Simulation summary

amorphous Ga-Zn oxide (Ga:Zn = 1:2), Zn atom (bonded to 4 O; 3.57 Å from the defect) at an O vacancy holding one H (charge +1; as H on metal; the missing O was bonded to 3 Ga; nearest metals Ga at 1.8 Å, Ga at 1.9 Å, Ga at 2.5 Å, Zn at 3.4 Å and Zn at 3.6 Å)
functional: LAK on r2SCAN geometries
remark: such values missed their lab check; a learned potential made the glass; includes a lasting rearrangement of the glass
C_Q(⁶⁷Zn): 26.5 MHz